First-principles data

## Ni–Sr pair (neutral atoms, isolated), lowest electronic state found
scalar-relativistic r²SCAN results
highest occupied orbital eigenvalue εH at 0.6 Å: -2.90 eV
highest occupied orbital eigenvalue εH at 0.7 Å: -3.32 eV
highest occupied orbital eigenvalue εH at 0.8 Å: -3.49 eV
highest occupied orbital eigenvalue εH at 0.9 Å: -3.55 eV
highest occupied orbital eigenvalue εH at 1 Å: -3.52 eV
highest occupied orbital eigenvalue εH at 1.1 Å: -3.46 eV

## F–Rb pair (neutral atoms, isolated), lowest electronic state found
scalar-relativistic r²SCAN results
highest occupied orbital eigenvalue εH at 0.45 Å: -4.53 eV
highest occupied orbital eigenvalue εH at 0.5 Å: -4.35 eV
highest occupied orbital eigenvalue εH at 0.6 Å: -3.89 eV
highest occupied orbital eigenvalue εH at 0.7 Å: -3.54 eV
highest occupied orbital eigenvalue εH at 0.8 Å: -3.31 eV
highest occupied orbital eigenvalue εH at 0.9 Å: -3.17 eV

## an isolated pair of neutral Zn atoms, lowest electronic state found
scalar-relativistic r²SCAN results
highest occupied orbital eigenvalue εH at 0.6 Å: -5.39 eV
highest occupied orbital eigenvalue εH at 0.7 Å: -6.46 eV
highest occupied orbital eigenvalue εH at 0.8 Å: -6.00 eV
highest occupied orbital eigenvalue εH at 0.9 Å: -5.59 eV
highest occupied orbital eigenvalue εH at 1 Å: -5.15 eV
highest occupied orbital eigenvalue εH at 1.1 Å: -4.69 eV

## Co–In pair (neutral atoms, isolated), lowest electronic state found
scalar-relativistic r²SCAN results
highest occupied orbital eigenvalue εH at 0.7 Å: -4.81 eV
highest occupied orbital eigenvalue εH at 0.8 Å: -4.77 eV
highest occupied orbital eigenvalue εH at 0.9 Å: -5.05 eV
highest occupied orbital eigenvalue εH at 1 Å: -5.16 eV
highest occupied orbital eigenvalue εH at 1.1 Å: -4.99 eV
highest occupied orbital eigenvalue εH at 1.2 Å: -4.16 eV